Simulation summary

When CaCdPb in P-62m (r2SCAN structure) is calculated with r2SCAN+SOC, the Fermi velocity averaged over the Fermi surface is 5.55 ×10⁵ m/s.
We ran LAK on r2SCAN geometries on an O atom (bonded to 1 In, 2 Ga and 1 Zn at 1.84 to 2.27 Å) in amorphous InGaZnO4 of low density (5.53 g/cm³) (defect-free, quenched sample 1) (remark: such values missed their lab check; a learned potential made the glass) and found that its ¹⁷O quadrupole coupling constant (C_Q) is -2.82 MHz.
We ran RPBE on a Zr vacancy defect in cubic ZrN (remark: not checked against measurements) and found that its elastic dipole P, with P_ij = P δ_ij (positive for expansion of the host) is -4.8 eV.
We ran ωB97M-V//ωB97X-D3(BJ) on gaseous CF2ClCF2Cl (name: 1,2-dichlorotetrafluoroethane) (remark: DFT may falsely share the charge between the ion's pieces) and found that its change in the cation's energy on relaxing from the neutral's geometry (the cation is much stretched) is -0.90 eV.
We ran PBE0-D3(BJ)//ωB97X-D3(BJ) on the gas-phase dissociation isoprene → CH2CHC(CH2)2 + H (parent molecule: 2-methyl-1,3-butadiene) (remark: not checked against measurements) and found that its bond dissociation energy D_0 is 3.67 eV.
We ran HISS on Mg on Hf's site in HfZrO4 in Pc (net spin 1 μB at charge +1 and 0 μB at charge 0, in a metastable form at charge 0) (remark: the same atoms are lower as another defect; such values missed their lab check) and found that its lattice relaxation energy in charge state +1, starting from the relaxed structure of charge state 0 is 1.55 eV, its Huang–Rhys S of the final charge state +1 after a vertical transition at the geometry of charge state 0 is 39, its ħω_eff, charge state q = +1, along the +1/0 configuration coordinate is 35 meV, its lattice relaxation energy in charge state 0, starting from the relaxed structure of charge state +1 is 1.67 eV, its Huang–Rhys S of the final charge state 0 after a vertical transition at the geometry of charge state +1 is 39 and its ħω_eff, charge state q = 0, along the +1/0 configuration coordinate is 39 meV.
We ran r2SCAN meta-GGA on F segregated at the Σ3 (112)[1-10] symmetric tilt grain boundary in fcc Al (replacing the most tightly squeezed aluminum atom, one solute atom for every 0.78 nm²) (remark: this method missed its lab check; the solute relaxes over 1 Å off that site) and found that its dopant or impurity segregation energy, bulk Al substitutional site as zero (negative if trapped) is -0.30 eV.
We ran B2GP-PLYP-D3(BJ)//ωB97X-D3(BJ) on the gas-phase dissociation MeCH=NH → CH3CHN + H (parent molecule: ethanimine) (remark: not checked against measurements) and found that its bond dissociation energy D_0 is 3.74 eV.